DFT results

Task: estimate the DFT (PBE) result for TaHfC2 in P-6m2, No. 187.
Answer: theoretical density 11.43 g/cm3, average nearest-neighbor distance 2.181 Å, unit cell dimension a 3.778 Å, cell parameter along the c axis 4.508 Å and average of the 5 shortest interatomic distances from the Hf site 2.210 Å
In experiments on Ta0.5Hf0.5C (alloy, rock salt, Fm-3m), the density is 13.6 g/cm³ (X-ray diffraction).